Calculated properties

gaseous FeCl3, name: iron trichloride by binary-encounter-Bethe (BEB) theory on G0W0 levels//ωB97X-D3(BJ) (remark: not checked against measurements) => total electron ionization cross section at 100 eV 12.7 Å², total electron ionization cross section at 200 eV 10.2 Å², total electron ionization cross section at 500 eV 6.11 Å², total electron ionization cross section at 1000 eV 3.75 Å²